With rMS-RPBEl, we obtain for Os incorporated on the Fe sublattice in FeSi (Pm-3m) (12.5% Os) a density of states within about 0.4 eV of the Fermi energy of 0.289 states/eV per atom.
Calculations on Zr incorporated on the Sn sublattice in BiSnBa2O6 (Fm-3m) (1 in 4) with DFT-r2SCAN yield a lattice constant a of 8.534 Å, an avg. dopant–NN distance (6 neighbors) of 2.080 Å and a change in average atomic volume of 0.724 %.
Calculations on Ba incorporated on the La sublattice (site 2 of 2) in Ni4Co2La3 (C2/m) (1 in 9) with DFT-PBEsol yield a substitutional energy of 1.4 eV.
Calculations on Ta3TiZrSi4 (P21) with DFT-HSE06 yield a calculated energy gap of 0.0 eV.
Calculations on the neutral Hg self-interstitial in HgFr2F6 (Fm-3m) (36-atom cell, from the pure elements) with DFT-r2SCAN yield a defect formation enthalpy ΔH_f of -5.8 eV.
With revTPSS, we obtain for orthorhombic InLaO3 (Pnma) (remark: doubtful: it includes the strain energy of another functional's geometry) a formation energy of -2.5 eV/atom.
Calculations on a neutral Pb vacancy (next to 3 S and 3 Se) in Pb4S2SeTe (P-1) (32-atom cell) with LAK yield a calculated widest gap in the density of states around E_F of 1.322 eV and a calculated electronic gap between occupied and empty levels of 0.000 eV.
Calculations on Mn incorporated on the Cr sublattice in CrIn2ScO6 (R3) (1 in 4) with PBEsol+DMFT yield a largest screened d-shell local moment in the paramagnetic phase of 3.897 μB and a largest equal-time local magnetic moment of any d shell of 3.965 μB.